Simulation summary

formula	space group	case	functional	remark	result
amorphous SiO2 of low density	-	one HCl molecule	r2SCAN+rVV10	not checked against measurements; the glass is a bond-switching model	dissolution energy at the most favourable site (referenced to the free gas, negative for binding, 5-cell median) -0.40 eV; solution energy E_sol including ZPE at the lowest-energy site (vs. the free gas, negative = bound, median of 5 cells) -0.35 eV
Cu diffusion along the Σ9 (221)[1-10] symmetric tilt grain boundary in fcc Au	-	-	r²SCAN	this method missed its lab check	total activation energy for diffusion along [1-10] 0.62 eV; total activation energy for diffusion along [11-4] 1.04 eV
amorphous InGaZnO4 of low density (4.75 g/cm³)	-	Ga atom (bonded to 4 O; 3.95 Å from the defect) at an O vacancy holding one H (charge -1; as H on metal; the missing O was bonded to 3 In; nearest metals In at 2.0 Å, In at 2.2 Å, In at 2.3 Å, Ga at 3.2 Å and Zn at 3.6 Å)	r²SCAN	not checked against measurements; a learned potential made the glass; it may ionize in a larger cell; metals trap two of the electrons, and in HSE06 such forms are almost never as stable as charge +1; without the cell's charged background, about 0.2 eV higher per unit of positive charge; with the core hole its sign may differ	initial-state contribution to the Ga 1s binding energy shift from the average over Ga atoms in the defect-free film 0.02 eV; Ga 1s binding energy shift in the initial-state approximation, relative to the same atom without the defect -0.11 eV
amorphous multicomponent oxide with In, Ga and Zn cations in a mole ratio of 1:4:1	-	O atom (bonded to 3 Ga; 3.17 Å from the defect) at an O vacancy holding one H (charge -1; as H on metal; the missing O was bonded to 3 Ga; nearest metals Ga at 1.5 Å, Ga at 1.6 Å, Ga at 2.1 Å, Ga at 2.7 Å and Ga at 3.4 Å)	LAK on r2SCAN geometries	such values missed their lab check; a learned potential made the glass; metals trap two of the electrons, and in HSE06 such forms are almost never as stable as charge +1; the sign means little, as η is near 1	¹⁷O quadrupole coupling C_Q (eQV_zz/h) 4.10 MHz
amorphous oxide of In and Zn in the atomic ratio 1:2	-	O atom (bonded to 1 In and 3 Zn; 3.28 Å from the defect) at an O vacancy (charge +2; the missing O was bonded to 2 In and 2 Zn; nearest metals In at 2.2 Å, Zn at 2.3 Å, Zn at 2.4 Å, In at 2.6 Å and Zn at 3.4 Å)	LAK on r2SCAN geometries	such values missed their lab check; a learned potential made the glass; includes a lasting rearrangement of the glass	¹⁷O quadrupole coupling C_Q (eQV_zz/h) -2.08 MHz
Ca5Cu2Cd	I4/mcm	r2SCAN structure	LAK	-	(ρ₀λ)_a, constant mean free path 18.7 ×10⁻¹⁶ Ω m²; ρ₀λ product along c (constant mean free path approximation) 23.8 ×10⁻¹⁶ Ω m²; constant-mean-free-path ρλ (harmonic mean over the three principal axes) 20.1 ×10⁻¹⁶ Ω m²
AlI3 on the (111) surface of molybdenum	-	-	detailed balance with unit sticking on RPBE//rev-vdW-DF2	the same calculation in rev-vdW-DF2 missed its lab check on binding energies	log10 of the desorption rate constant in s⁻¹ at 200 °C -17.9; log10 of the desorption rate constant in s⁻¹ at 300 °C -11.8; log10 of the desorption rate constant in s⁻¹ at 400 °C -7.5
zinc-blende Si0.5Ge0.5	-	H(i) defect, ordered alloy, 0 charge state, total spin 1/2, near-C3v symmetry	r2SCAN on HSE06 geometries	this charge is never the stable one; probably depends on the cell's size; sensitive to the k-mesh	net spin magnetization summed over all Ge sites 0.56 electrons; net spin magnetization summed over all H sites 0.03 electrons; net spin magnetization summed over all Si sites 0.41 electrons
the gas-phase dissociative ionization e⁻ + MoMe → Mo⁺ + CH3 + 2 e⁻	-	-	ωB97M-V//ωB97X-D3(BJ)	not checked against measurements	minimum energy thermochemically required for the reaction at 0 K 8.99 eV
polar orthorhombic (Pca21) ZrO2 with Ba on 3.12% of the cation sites and compensating vacancies on 1.56% of the O sites	-	(111) film at -1% biaxial strain, one quasi-random Zr31BaO63 cell	r2SCAN+rVV10	not checked against measurements	mean static dielectric constant at fixed strain 24.6; static relative permittivity εr along the film normal at constant strain 25.4; ε∞ (mean) 5.04; εa at fixed strain (static, long axis) 21.3; static dielectric tensor component ε22 at constant strain 25.2; static k value along the polar c axis at fixed strain 27.2
reaction Rh(CH3CH(CH2)CH3)F* → Rh(CH3CH(CH2)CH3)* + F* on Al/Rh-terminated RhAl(110)	-	-	harmonic transition-state theory on rev-vdW-DF2	this method missed its lab check on barriers	log10 k_fwd (s⁻¹) at 200 °C 10.4; log10 k_fwd (s⁻¹) at 300 °C 10.8; log10 k_fwd (s⁻¹) at 400 °C 11.1; log10 of the backward rate constant in site⁻¹ s⁻¹ at 300 °C and unit coverages 7.0
atomic nitrogen adsorbed as a layer on Si-terminated CoSi2(111)	-	slab cell with a surface area of 1.12 nm²	r2SCAN+rVV10//rev-vdW-DF2	not checked against measurements; the surface itself rearranges; at best metastable in rev-vdW-DF2; may be far too high, as forms that rebuild the surface were set aside	average formation energy per adsorbate with respect to N2 gas, 11.7 adsorbates/nm² -0.45 eV; average formation energy per adsorbate with respect to N2 gas, 14.3 adsorbates/nm² -0.39 eV
Ru	P63/mmc	under a constant hydrostatic pressure of 8 GPa, in shear on (0001) along [1-100], other stresses relaxed, stress and strain counted from the hydrostatic state	r²SCAN	-	bond length d of the most stretched Ru–Ru pair at a shear strain of 0% 2.622 Å; bond length d of the most stretched Ru–Ru pair at a shear strain of 1.4% 2.640 Å; bond length d of the most stretched Ru–Ru pair at a shear strain of 3.5% 2.670 Å; bond length d of the most stretched Ru–Ru pair at a shear strain of 7% 2.729 Å; bond length d of the most stretched Ru–Ru pair at a shear strain of 10.5% 2.807 Å; bond length d of the most stretched Ru–Ru pair at a shear strain of 12.2% 2.856 Å
the aqueous conversion of [WO2(C2H4NO2)(OH)2]⁻ (distorted octahedral, singlet, ligand bound by 1 amine N and 1 carboxyl O) to [WO3(C2H4NO2)]⁻ (trigonal bipyramidal, singlet, ligand bound by 1 amine N and 1 carboxyl O)	-	balanced by liquid water; ligand, in any protonation state: glycinate	LC-ωPBE-D3(BJ)/SMD//B3LYP-D4 with no outer waters	not checked against measurements	ΔG° at 25 °C 18.8 kJ/mol
Al(CH3)3* on Al-terminated θ-CuAl2(001) with 5.5 Cl* per nm² already present	-	slab cell with a surface area of 1.46 nm²	RPBE//rev-vdW-DF2	the same calculation in rev-vdW-DF2 missed its lab check on clean surfaces; the surface itself rearranges; the layer rearranges into a higher form than its reference, and a lower one may exist	adsorbate binding energy (negative = attractive) 0.06 eV
polar orthorhombic (space group No. 29) Hf0.5Zr0.5O2 co-substituted with La (12.5% of cation sites) and Si (6.25% of cation sites) plus compensating O-site vacancies (3.12% of O sites)	-	fully relaxed, single Hf13Zr13La4Si2O62 SQS	GGA-PBEsol	not checked against measurements	Hill average of the bulk modulus, KH 161 GPa; Hill average of the shear modulus, μH 61 GPa